Compound  Symmetry  Case  Theory  Remark  Result
Ta₂Nb₂AsP₃  No. 8  superlattice with a 1 + 1 repeat  MACE-MPA-0 (machine-learned potential)  -  bulk modulus 208 GPa
PtAu  No. 67  superlattice with a 2 + 2 repeat  SCAN  doubtful  N(E) within ~0.4 eV of EF 0.679 states/eV per atom